DFT results

Q: What does PBEsol give for Sn2FeNbO6 (P4/mmm)?
A: The density of electronic states g(E) within roughly 0.2 eV on either side of the Fermi level is 0.342 states/eV per atom, the DOS spin polarization near E<sub>F</sub> is -61.38 % and the maximum local spin moment is 2.399 μ_B.

Task: estimate the PBEsol result for In<sub>4</sub>Cu (I4/mmm, no. 139).
Answer: density of electronic states g(E) within roughly 0.2 eV on either side of the Fermi level 0.405 states/eV per atom